Calculated properties

wolframite-type GaTaO4 [P2/c]; r²SCAN; ⟨ε_∞⟩ 4.60; average static dielectric constant 20.2; average polar optical phonon (POP) energy 82 meV; mean energy of the phonon modes ⟨E_ph⟩ 49 meV
SrZrP2O8 [P-1], temperature: 300 K; r²SCAN; lattice component of thermal conductivity (κ_l) 1.8 W/m·K; isotope-pure lattice thermal conductivity (LTC) 1.8 W/m·K; lattice thermal conductivity at a grain size of 100 nm 1.6 W/m·K; phonon thermal diffusivity 0.86 mm²/s; isochoric volumetric heat capacity 2.12 MJ/(m³ K); specific-heat-weighted anharmonic phonon linewidth in percent of frequency 3.0